Calculations on orthorhombic BaMn$_2$O$_4$ (Pbcm, orthorhombic) with r²SCAN+U+rVV10 yield a mass density of 5.65 g/cm³ and a formation energy with respect to competing phases of 68 meV atom⁻¹.